Within r²SCAN+rVV10, lanthanum tantalate (#36) (remark: doubtful) is found to have a directionally averaged hole effective mass (harmonic mean) of 2.708 m₀. Within CHGNet 0.3.0 (machine-learned potential), CoNiSi4 (#166) (under biaxial strain of +1% in the (10-10) plane) is found to have an E_strained − E_unstrained of 0.825 meV per atom and a mean in-plane normal stress in the tension-positive convention of 0.980 GPa. Within GGA-PBEsol, NiAs-type IrSn (P63/mmc) (+4.5% uniaxial strain along [1-100]) is found to have a computed energy band gap of 0.00 eV. Pd2InSb (#51) was studied in PET-OMat-S (machine-learned potential), where its ΔH_f equals -0.40 eV per atom. GaZnInO4 (#160) was studied in SevenNet-0 (machine-learned potential) (remark: without LO-TO splitting), where its highest-frequency Γ mode without LO–TO splitting equals 593 cm⁻¹. VNbC2 (#187) was studied in WC, where its density of states within about 0.2 eV of the Fermi energy equals 0.822 states/eV per atom, its avg. Fermi velocity v_F equals 2.824 10⁵ m/s, its electron spin polarization in an energy window around E_F equals 1.59 % and its maximum spin magnetic moment on a single atom equals 0.423 μ_B. Within PET-OMat-S (machine-learned potential), MgCd2ZnTe4 (#82) (under biaxial strain of -1% in the (001) plane) is found to have an E_strained − E_unstrained of 0.911 meV per atom and a mean in-plane normal stress in the tension-positive convention of -0.427 GPa. CoCu (#227) was studied in GGA-PBEsol, where its mass density equals 9.285 g/cc, its avg. NN distance r_NN equals 2.493 Å and its lattice parameter a equals 7.050 Å. Within PBE+U, KMn7O12 (#204) is found to have a maximum spin magnetic moment on a single atom of 3.980 μ_B. t-zirconia (+0.5% [110] uniaxial strain) was studied in GGA-PBE, where its computed energy band gap equals 4.00 eV. As measured, unstrained ZrO2 (tetragonal, P42/nmc) has a band gap of 5.8 eV. Ti3Ni3Al2 (#6) (-1% [001] uniaxial strain) was studied in WC, where its density of states within about 0.2 eV of the Fermi energy equals 0.877 states/eV per atom. Within GGA-PBE, VNbSe4 (#65) is found to have a total magnetic moment per atom of 0.10 μB/atom. berlinite AlPO4 (P3121) (+3.6% shear strain between [1-100] and [11-20]) was studied in HSE06@PBE, where its computed smallest valence-to-conduction band gap at the same k-point equals 7.534 eV. TaNb3As2P2 (#25) (+2.4% [001] uniaxial strain) was studied in r²SCAN, where its density of states within about 0.2 eV of the Fermi energy equals 0.158 states/eV per atom, its E_strained − E_unstrained equals 5.356 meV per atom and its uniaxial normal stress (compression negative) equals 4.474 GPa. Sc3InN4 (#215) (under biaxial strain of +1% in the (111) plane) was studied in GGA-PBE, where its lattice parameter a equals 4.950 Å, its mass density equals 4.187 g/cc, its avg. NN distance r_NN equals 2.124 Å, its minimum distance from N to its nearest neighbors equals 2.111 Å, its first-shell N bond distance (max.) equals 2.211 Å and its out-of-plane strain normal to (111) equals -0.812 %. cobalt monoboride (#62) was studied in GGA-PBE (remark: doubtful), where its density of states within about 0.2 eV of the Fermi energy equals 0.178 states/eV per atom.